Relaxed structures from a DFT study of the aqueous cleavage of the Si-N bond of Si(NHSiH3)(NH2)2-NH2 (a cluster model of silicon nitride) by two HF; 3 further explicit waters, its parts already together

They can include metastable forms and fragments. Learned potentials proposed many of the starting structures.

The reactants' complex (2 F, 18 H, 4 N, 3 O and 2 Si atoms, singlet), relaxed in B3LYP-D4 in a continuum of water:
29
pbc="F F F"
N -0.876 0.554 1.43
Si -1.097 0.206 -0.202
N -0.483 1.447 -1.205
N -2.701 -0.3 -0.478
Si -3.631 -0.279 -1.944
N -0.004 -1.195 -0.712
F 2.627 -1.476 1.802
F 0.72 -2.75 1.549
O 2.166 2.12 -0.166
O 1.995 1.038 2.398
O 2.774 -0.554 -0.753
H 0.036 0.81 1.812
H -1.484 0.152 2.14
H -0.97 2.343 -1.189
H -0.225 1.221 -2.167
H -3.198 -0.653 0.344
H -4.622 0.828 -1.974
H -4.368 -1.558 -2.097
H -2.686 -0.103 -3.073
H 0.021 -1.93 0.02
H -0.305 -1.644 -1.586
H 2.847 -0.907 0.163
H 1.601 -2.171 1.684
H 1.253 1.978 -0.508
H 2.115 1.855 0.781
H 2.522 1.369 3.14
H 2.28 0.101 2.258
H 2.693 0.419 -0.628
H 1.001 -0.918 -0.839

The products' complex (2 F, 18 H, 4 N, 3 O and 2 Si atoms, singlet), relaxed in B3LYP-D4 in a continuum of water:
29
pbc="F F F"
N 1.024 1.088 0.481
Si 0.135 0.683 -0.969
N 0.237 -1.227 -0.473
N 0.875 0.351 -2.501
Si 1.224 1.503 -3.74
N -0.868 0.732 2.615
F -0.877 -1.857 2.094
F -0.035 2.351 -1.38
O 1.637 -2.046 2.832
O -3.05 -1.396 0.603
O -1.539 0.509 -0.8
H 1.694 0.414 0.85
H 1.447 2.015 0.496
H 1.198 -1.582 -0.469
H -1.777 1.173 2.446
H -0.951 -0.319 2.526
H 0.013 2.162 -4.298
H 1.884 0.762 -4.848
H 2.151 2.581 -3.303
H -0.176 1.035 1.874
H -0.281 -1.806 -1.141
H 1.853 -2.98 2.963
H 1.159 -0.603 -2.715
H -2.322 -1.669 1.21
H 0.68 -2.037 2.57
H -2.612 -0.717 0.047
H -2.029 1.325 -0.977
H -0.533 0.994 3.546
H -0.162 -1.438 0.461

An intermediate (2 F, 18 H, 4 N, 3 O and 2 Si atoms, singlet), relaxed in B3LYP-D4 in a continuum of water:
29
pbc="F F F"
N -2.607 1.446 0.525
Si -1.188 0.545 0.253
N 0.006 1.289 -0.974
N -0.701 -0.978 0.896
Si 0.115 -1.278 2.394
N -2.037 -0.358 -1.274
F -0.348 1.374 1.511
F 1.816 -0.468 -1.758
O 2.383 2.161 1.458
O 3.451 -0.081 0.2
O -0.048 -2.13 -2.413
H -2.683 2.102 1.296
H -3.49 1.303 0.044
H 0.52 2.076 -0.567
H 0.74 0.588 -1.299
H -0.969 -1.822 0.394
H 1.506 -0.763 2.42
H -0.598 -0.708 3.566
H 0.169 -2.754 2.559
H -2.831 -0.928 -0.964
H -1.388 -1.004 -1.77
H -0.45 1.649 -1.82
H -2.412 0.289 -1.977
H 1.448 1.926 1.592
H 2.768 1.368 1.015
H 3.322 -0.807 0.829
H 2.829 -0.28 -0.557
H 0.724 -1.531 -2.202
H -0.045 -2.225 -3.376

An intermediate (2 F, 18 H, 4 N, 3 O and 2 Si atoms, singlet), relaxed in B3LYP-D4 in a continuum of water:
29
pbc="F F F"
N -0.245 2.502 -0.117
Si 0.152 0.564 -0.231
N 0.357 -1.378 -0.25
N 0.817 0.75 -1.872
Si -0.034 0.635 -3.354
N -0.694 0.418 1.535
F -0.237 -2.197 2.347
F -1.428 0.343 -0.86
O 2.171 -1.086 2.704
O -2.608 -2.756 1.383
O 1.633 0.77 0.644
H 0.585 3.033 -0.395
H -0.986 2.757 -0.777
H 1.309 -1.618 -0.537
H -0.529 2.87 0.796
H -1.693 0.636 1.495
H 0.939 0.827 -4.465
H -1.102 1.662 -3.523
H -0.695 -0.685 -3.563
H -0.609 -0.533 1.948
H -0.27 -1.803 -0.937
H 1.312 -1.571 2.658
H 1.809 0.958 -1.963
H -1.71 -2.565 1.766
H 2.073 -0.402 2.005
H -2.655 -2.2 0.592
H 2.426 0.86 0.099
H -0.272 1.056 2.215
H 0.184 -1.85 0.657

An intermediate (2 F, 18 H, 4 N, 3 O and 2 Si atoms, singlet), relaxed in B3LYP-D4 in a continuum of water:
29
pbc="F F F"
N -0.431 -0.117 -1.292
Si -0.458 1.23 0.135
N 0.51 0.018 1.171
N -2.167 1.059 0.315
Si -3.17 1.875 1.466
N 0.437 2.282 -0.866
F -0.394 2.337 1.444
F 2.08 -0.94 -2.002
O 3.185 -0.08 0.147
O 1.525 -3.324 -1.226
O -0.43 -2.628 0.537
H 0.534 -0.39 -1.599
H -0.919 0.228 -2.125
H 0.471 0.261 2.165
H -0.903 -0.986 -1.021
H 3.526 0.812 -0.016
H -4.563 1.415 1.222
H -2.823 1.553 2.874
H -3.147 3.354 1.325
H 2.321 -3.695 -0.819
H 0.703 2.092 -1.827
H 1.52 0.016 0.897
H 0.705 3.212 -0.56
H 2.82 -0.389 -0.735
H -2.667 0.44 -0.321
H 1.791 -2.41 -1.546
H -0.528 -3.293 1.234
H 0.291 -2.967 -0.055
H 0.179 -0.965 1.074

An intermediate (2 F, 18 H, 4 N, 3 O and 2 Si atoms, singlet), relaxed in B3LYP-D4 in a continuum of water:
29
pbc="F F F"
N 1.631 -0.245 0.29
Si 0.392 -0.224 -0.961
N -1.252 -0.697 -0.53
N 0.751 0.346 -2.564
Si 1.277 -0.617 -3.895
N -0.059 1.639 -0.377
F -3.107 0.438 2.772
F 0.765 -1.849 -1.403
O -0.683 1.863 2.541
O 0.712 -0.561 2.855
O -1.738 -1.367 2.05
H 2.337 -0.968 0.153
H 2.117 0.635 0.466
H -1.57 -1.533 -1.021
H -1.977 0.015 -0.63
H 0.651 1.338 -2.768
H 1.463 0.302 -5.051
H 2.572 -1.307 -3.656
H 0.295 -1.657 -4.302
H 0.726 2.286 -0.506
H -0.84 2.037 -0.908
H -1.534 -1.151 1.075
H -0.321 1.699 0.624
H -0.13 1.095 2.799
H -2.516 -0.39 2.456
H 1.096 -0.512 1.923
H -1.597 1.532 2.647
H -0.865 -1.219 2.495
H 1.403 -0.929 3.425

An intermediate (2 F, 18 H, 4 N, 3 O and 2 Si atoms, singlet), relaxed in B3LYP-D4 in a continuum of water:
29
pbc="F F F"
N -1.051 -1.112 -0.809
Si -0.736 0.195 0.663
N 0.708 -0.733 1.107
N -2.272 -0.204 1.372
Si -2.926 0.45 2.828
N -0.573 1.455 -0.552
F -0.408 1.336 1.915
F 3.34 -1.657 -1.77
O 2.955 -0.032 -0.106
O 0.994 -1.193 -2.893
O 1.999 2.072 -1.358
H -1.165 -2.07 -0.463
H -0.288 -1.141 -1.513
H 0.966 -0.612 2.087
H -1.909 -0.898 -1.328
H 2.711 0.818 -0.588
H -4.245 -0.204 3.046
H -2.088 0.184 4.028
H -3.158 1.918 2.772
H 1.886 -1.424 -2.529
H -1.035 1.314 -1.45
H 2.07 -0.306 0.372
H -0.819 2.384 -0.212
H 3.161 -0.817 -0.9
H -2.86 -0.897 0.914
H 0.797 -1.886 -3.54
H 1.058 1.867 -1.062
H 2.214 2.927 -0.955
H 0.674 -1.736 0.922

An intermediate (2 F, 18 H, 4 N, 3 O and 2 Si atoms, singlet), relaxed in B3LYP-D4 in a continuum of water:
29
pbc="F F F"
N -1.036 -0.993 -0.846
Si -0.741 0.189 0.744
N 0.69 -0.771 1.124
N -2.293 -0.259 1.385
Si -2.982 0.29 2.868
N -0.576 1.538 -0.375
F -0.431 1.222 2.09
F 3.313 -2.012 -1.555
O 2.999 -0.137 -0.133
O 1.134 -0.865 -2.913
O 1.781 1.624 -1.779
H -1.163 -1.976 -0.583
H -0.253 -0.969 -1.524
H 0.961 -0.714 2.106
H -1.877 -0.732 -1.37
H 2.74 0.603 -0.738
H -4.31 -0.367 3.004
H -2.178 -0.071 4.066
H -3.201 1.76 2.915
H 1.869 -1.398 -2.551
H -1.175 1.521 -1.201
H 2.131 -0.34 0.365
H -0.681 2.452 0.066
H 3.198 -1.171 -0.899
H -2.872 -0.914 0.862
H 1.387 0.056 -2.688
H 0.931 1.665 -1.237
H 1.972 2.527 -2.073
H 0.66 -1.758 0.868

An intermediate (2 F, 18 H, 4 N, 3 O and 2 Si atoms, singlet), relaxed in B3LYP-D4 in a continuum of water:
29
pbc="F F F"
N 1.93 -0.923 -1.472
Si 0.635 -0.319 -0.089
N -0.426 0.377 1.424
N -0.141 -1.929 -0.006
Si 0.338 -3.266 0.944
N -0.517 0.342 -1.313
F 0.647 3.42 -0.497
F 1.807 -0.833 1.08
O -1.714 3.335 0.889
O -2.951 1.266 -0.526
O 1.526 1.277 -0.09
H 1.47 -1.502 -2.179
H 2.38 -0.145 -1.96
H -0.642 1.378 1.365
H 2.678 -1.493 -1.067
H -0.174 1.155 -1.827
H 0.308 -3.024 2.416
H -0.599 -4.393 0.673
H 1.713 -3.758 0.64
H 2.215 1.334 0.588
H 0.053 0.222 2.314
H -0.887 3.429 0.372
H -2.228 2.651 0.401
H -2.051 0.874 -0.796
H -0.998 -2.055 -0.541
H -3.327 0.625 0.095
H 1.054 2.415 -0.304
H -0.778 -0.348 -2.018
H -1.321 -0.115 1.483

An intermediate (2 F, 18 H, 4 N, 3 O and 2 Si atoms, singlet), relaxed in B3LYP-D4 in a continuum of water:
29
pbc="F F F"
N 1.723 -0.905 0.871
Si 0.381 0.284 0.042
N -0.108 -0.928 -1.197
N -0.898 -0.214 1.244
Si -1.18 0.592 2.746
N -0.827 1.674 -0.696
F 0.949 1.499 1.145
F 1.516 1.17 -3.452
O -1.142 0.098 -3.555
O -0.362 -2.907 1.961
O 1.666 0.859 -1.092
H 2.506 -1.088 0.239
H 2.121 -0.502 1.724
H -0.487 2.08 -1.571
H 1.319 -1.812 1.133
H 1.572 1.027 -2.414
H -0.02 0.435 3.658
H -1.481 2.049 2.647
H -2.361 -0.042 3.397
H -0.799 -3.455 1.293
H -0.658 -1.702 -0.826
H -0.334 0.583 -3.799
H -0.951 2.449 -0.038
H -0.874 -0.3 -2.672
H -1.769 -0.508 0.796
H -0.616 -1.974 1.727
H 2.191 1.586 -0.727
H -1.759 1.3 -0.892
H 0.682 -1.347 -1.691
